crystal	case	theory	remark	W 4f7/2 core-electron binding energy (CEBE) from EF on a scale anchored to one measured line [eV]	tungsten 4f7/2 core-electron binding energy shift (ΔCEBE) from the same level in the substrate [eV]
pristine tungsten (110) substrate	surface W atom (bonded to 10 W, and to Si of the adsorbate; level with the adsorbate-free surface's top heavy atom) beside reacted Si(OEt)4 (split into C6H15O3Si (on W) and C2H5O (on W)), surface concentration Γ = 0.88 nm⁻²	RPBE ΔSCF on r²SCAN+rVV10 geometries	its lab check passed, but had no case like this; other products may be lower	30.89	-0.51